Computed values

We ran r²SCAN+rVV10 on monoclinic Sb3Te5 (space group #13) and found that its density is 6.27 g cm⁻³, its decomposition energy (negative if stable) is 14 meV/atom and its cohesive energy per atom is 2.72 eV atom⁻¹. When MgGa2GeN4 (space group Pmn21) is calculated with DFT-r2SCAN, the density is 5.26 g cm⁻³, the decomposition energy (negative if stable) is 4 meV/atom and the cohesive energy per atom is 4.49 eV atom⁻¹. We ran r²SCAN+rVV10 on rhombohedral BiTh3Sb3 (space group #161) and found that its density is 9.90 g cm⁻³, its decomposition energy (negative if stable) is 1 meV/atom and its cohesive energy per atom is 5.28 eV atom⁻¹. We ran r²SCAN+rVV10 on cubic Ag3Sc2Sb3 (space group #229) and found that its density is 7.77 g cm⁻³, its decomposition energy (negative if stable) is 176 meV/atom, its cohesive energy per atom is 3.68 eV atom⁻¹ and its N(E_F) is 0.58 per eV per atom. When monoclinic MoTa2O7 (space group #14) is calculated with r²SCAN+U+rVV10, the density is 8.08 g cm⁻³, the decomposition energy (negative if stable) is 9 meV/atom and the N(E_F) is 0.03 per eV per atom. When orthorhombic Ru2ZrO5 (space group #31) is calculated with DFT-r2SCAN, the density is 6.65 g cm⁻³, the decomposition energy (negative if stable) is 145 meV/atom, the cohesive energy per atom is 5.99 eV atom⁻¹ and the N(E_F) is 0.22 per eV per atom. We ran r²SCAN+rVV10 on tetragonal AuFe2As (space group #123) and found that its density is 10.89 g cm⁻³, its decomposition energy (negative if stable) is 271 meV/atom, its cohesive energy per atom is 3.98 eV atom⁻¹ and its N(E_F) is 0.54 per eV per atom. We ran r²SCAN+rVV10 on ZrSbAs (space group Pnma) and found that its density is 7.46 g cm⁻³, its decomposition energy (negative if stable) is 89 meV/atom, its cohesive energy per atom is 4.76 eV atom⁻¹ and its N(E_F) is 0.17 per eV per atom. When hexagonal CuFe2Ge (space group #194) is calculated with DFT-r2SCAN, the density is 7.75 g cm⁻³, the decomposition energy (negative if stable) is 269 meV/atom, the cohesive energy per atom is 4.06 eV atom⁻¹ and the N(E_F) is 0.32 per eV per atom. We ran r²SCAN+U on FeInHf2O6 (space group P21/c) and found that its density is 7.65 g cm⁻³ and its decomposition energy (negative if stable) is 77 meV/atom. We ran DFT-r2SCAN on trigonal Fe2MnVTa2Sb3 (space group #156) and found that its density is 9.95 g cm⁻³, its decomposition energy (negative if stable) is 77 meV/atom, its cohesive energy per atom is 4.67 eV atom⁻¹ and its N(E_F) is 0.41 per eV per atom. We ran r²SCAN+U on trigonal Rh6AlFeCu6O15 (space group #156) and found that its density is 6.60 g cm⁻³ and its decomposition energy (negative if stable) is 40 meV/atom. We ran DFT-r2SCAN on monoclinic Zr2InSiN5 (space group #14) and found that its density is 5.95 g cm⁻³, its decomposition energy (negative if stable) is 57 meV/atom and its cohesive energy per atom is 5.94 eV atom⁻¹. When CeIr2 (space group Fd-3m) (no spin) is calculated with DFT-r2SCAN, the density is 15.99 g cm⁻³, the cohesive energy per atom is 6.90 eV atom⁻¹ and the N(E_F) is 1.625 per eV per atom. When tetragonal MoLa3As5 (space group #129) is calculated with r²SCAN+rVV10, the density is 6.50 g cm⁻³, the decomposition energy (negative if stable) is 162 meV/atom, the cohesive energy per atom is 4.94 eV atom⁻¹ and the N(E_F) is 0.33 per eV per atom. We ran DFT-r2SCAN on SrInGaO4 (space group P2/c) and found that its density is 5.61 g cm⁻³ and its cohesive energy per atom is 4.87 eV atom⁻¹. We ran DFT-r2SCAN on Ag2HfTiO5 (space group P1) and found that its density is 6.88 g cm⁻³, its decomposition energy (negative if stable) is 85 meV/atom and its cohesive energy per atom is 5.78 eV atom⁻¹. When rhombohedral In3ScSe6 (space group #160) is calculated with r²SCAN+rVV10, the density is 5.39 g cm⁻³, the decomposition energy (negative if stable) is 25 meV/atom and the cohesive energy per atom is 3.81 eV atom⁻¹. When VO2 (monoclinic, P21/c) is measured, the density is 4.65 g/cm³ (X-ray density). When orthorhombic VO2 (space group #51) is calculated with r²SCAN+U, the density is 4.66 g cm⁻³ and the decomposition energy (negative if stable) is 8 meV/atom. We ran DFT-r2SCAN on Cu2MoO6 (space group Pbcn) and found that its density is 5.82 g cm⁻³, its decomposition energy (negative if stable) is 122 meV/atom and its cohesive energy per atom is 4.54 eV atom⁻¹. We ran r²SCAN+rVV10 on triclinic Mg2LaAsS5 (space group #2) and found that its density is 3.76 g cm⁻³, its decomposition energy (negative if stable) is 48 meV/atom and its cohesive energy per atom is 4.40 eV atom⁻¹. We ran DFT-r2SCAN on FeAl2Ge (space group P21/m) and found that its density is 5.28 g cm⁻³, its decomposition energy (negative if stable) is 95 meV/atom, its cohesive energy per atom is 4.03 eV atom⁻¹ and its N(E_F) is 0.25 per eV per atom. When monoclinic SnVAs2 (space group #12) is calculated with r²SCAN+rVV10, the density is 6.65 g cm⁻³, the decomposition energy (negative if stable) is 191 meV/atom, the cohesive energy per atom is 3.82 eV atom⁻¹ and the N(E_F) is 0.36 per eV per atom. We ran r²SCAN+rVV10 on orthorhombic Mg3O2Se (space group #63) and found that its density is 3.45 g cm⁻³, its decomposition energy (negative if stable) is 115 meV/atom and its cohesive energy per atom is 4.70 eV atom⁻¹.